DFT (PBEsol) predicts that Fe9AlGa2 (space group Immm) has an energy of mixing from Fe3Ga and Fe3Al in the Fm-3m structure of -1.515 meV/atom, a Poisson's ratio (Hill average) of 0.326, a longitudinal speed of sound in a polycrystal of 6.121 km/s, a transverse speed of sound in a polycrystal of 3.111 km/s and an elastic Debye temperature of 461.6 K. DFT (PBEsol) gives the Ba₂SrIn(100) surface (space group I4̄, no. 82) (14.1-Å-thick slab) a mean distance to the nearest neighbour of 3.473 Å, a distance between the film's outermost nuclei of 12.98 Å and a shortest distance between two atoms of 3.325 Å.